Simulation summary

Au3CuIn in Pmmn, (001) surface, 15.6 Å film; HISS (remark: doubtful: it includes the strain energy of another functional's geometry); surface energy σ: 0.90 J m-2
monoclinic ordered Mg0.5Cd0.25Zn0.25Se(0 1 0) surface in Cm, 8.3 Å film; DFT (LDA) (remark: doubtful: it includes the strain energy of another functional's geometry); surface energy σ: 0.50 J m-2
tetragonal TiNbGe(1 0 1) surface in P4/nmm, 9.7 Å film; vdW-DF3-opt2 (remark: doubtful: it includes the strain energy of another functional's geometry); surface energy σ: 2.63 J m-2
In2PSb in Cm, (010) surface, 4.4 Å film; DFT (LDA) (remark: doubtful: it includes the strain energy of another functional's geometry); surface energy σ: 0.53 J m-2
NaAlSe2 in C2/m, (001) surface, 5.6 Å film; TM (remark: doubtful: it includes the strain energy of another functional's geometry); surface energy σ: 0.52 J m-2
tetragonal Hf4MoPd3(1 1 0) surface in P4/mmm, 11.5 Å film; vdW-DF-cx (remark: doubtful: it includes the strain energy of another functional's geometry); surface energy σ: 2.18 J m-2
monoclinic PbAl2TiO6(0 0 1) surface in C2/c, 11.1 Å film; DFT-PBEsol; surface energy σ: 0.99 J m-2
CdHg4ZnS6 in Cm, (010) surface, 18.4 Å film; hybrid DFT (HSE06); surface energy σ: 0.21 J m-2
Fr2MgF4 in I4/mmm, (100) surface, 4.2 Å film; r²SCAN+SOC (remark: doubtful: it includes the strain energy of another functional's geometry); surface energy σ: 0.33 J m-2
VWMoGe6 in Fmm2, (100) surface, 7.0 Å film; r²SCAN+rVV10 (remark: doubtful: it includes the strain energy of another functional's geometry); surface energy σ: 1.91 J m-2
tetragonal SrRhCoSi2(1 0 0) surface in I-4m2, 6.0 Å film; PET-OMat-S (machine-learned potential); surface energy σ: 1.36 J m-2
Pt2CuGa in I4/mmm, (100) surface, 7.9 Å film; r²SCAN+SOC; surface energy σ: 1.83 J m-2
rhombohedral ordered Ga0.75Al0.25P0.75Sb0.25(11-20) surface in R3m, 6.0 Å film; PBEsol+D3(BJ) (remark: doubtful: it includes the strain energy of another functional's geometry); surface energy σ: 1.04 J m-2
cubic NiBi2(1 1 0) surface in Pa-3, 9.2 Å film; DFT-PBEsol; surface energy σ: 0.59 J m-2
tetragonal Sc3Zn2Ga(1 1 0) surface in P4/mmm, 7.0 Å film; hybrid DFT (HSE06) (remark: doubtful: it includes the strain energy of another functional's geometry); surface energy σ: 1.41 J m-2
trigonal NaRhS2(11-20) surface in P-3m1, 10.8 Å film; WC (remark: doubtful: it includes the strain energy of another functional's geometry); surface energy σ: 1.07 J m-2
rhombohedral AuCrTe2(11-20) surface in R-3m, 5.9 Å film; DFT-PBEsol; surface energy σ: 0.52 J m-2
cubic PtAg3(3 1 1) surface in Pm-3m, 7.3 Å film; BEEF-vdW (remark: doubtful: it includes the strain energy of another functional's geometry); surface energy σ: 1.08 J m-2
tetragonal Ta2Mo(0 0 1) surface in P4/nmm, 9.8 Å film; EAM (force field); surface energy σ: 2.34 J m-2
Nb2V3Al in P63/mmc, (10-10) surface, 12.7 Å film; hybrid DFT (HSE06) (remark: doubtful: it includes the strain energy of another functional's geometry); surface energy σ: 2.53 J m-2
W3GeSi5 in I4mm, (110) surface, 4.6 Å film; hybrid DFT (HSE06) (remark: doubtful: it includes the strain energy of another functional's geometry); surface energy σ: 2.44 J m-2
monoclinic ZrTi2Nb6(0 0 1) surface in C2/m, 14.0 Å film; PET-MAD-S 1.6 (machine-learned potential); surface energy σ: 2.16 J m-2
monoclinic Zr2Te(1 0 0) surface in C2/m, 22.8 Å film; DFT-PBEsol; surface energy σ: 0.90 J m-2
hexagonal MgYbGa4(11-20) surface in P-6m2, 10.9 Å film; DFT (r2SCAN); surface energy σ: 1.05 J m-2
RuTlF6 in R-3m, (11-20) surface, 3.8 Å film; optPBE-vdW (remark: doubtful: it includes the strain energy of another functional's geometry); surface energy σ: 0.21 J m-2
Fe2GeO5 in Cmcm, (001) surface, 14.2 Å film; SevenNet-l3i5 (machine-learned potential); surface energy σ: 1.00 J m-2
orthorhombic Ir2Ni(1 1 0) surface in Immm, 13.0 Å film; hybrid DFT (HSE06) (remark: doubtful: it includes the strain energy of another functional's geometry); surface energy σ: 2.39 J m-2
tetragonal Zr2TiNb2N5(1 1 0) surface in I4mm, 8.8 Å film; HSE12s (remark: doubtful: it includes the strain energy of another functional's geometry); surface energy σ: 1.31 J m-2
tetragonal CaNiAgGe(1 0 0) surface in P4/nmm, 5.9 Å film; hybrid DFT (HSE06) (remark: doubtful: it includes the strain energy of another functional's geometry); surface energy σ: 0.74 J m-2
tetragonal RuIr3(1 1 0) surface in P4/mmm, 9.5 Å film; r²SCAN+SOC; surface energy σ: 3.18 J m-2
tetragonal Zr2Ni2Au(1 0 1) surface in P4/mbm, 10.4 Å film; PET-OMat-S (machine-learned potential); surface energy σ: 1.78 J m-2
rhombohedral Ca2NH(11-20) surface in R-3m, 14.1 Å film; HISS (remark: doubtful: it includes the strain energy of another functional's geometry); surface energy σ: 1.30 J m-2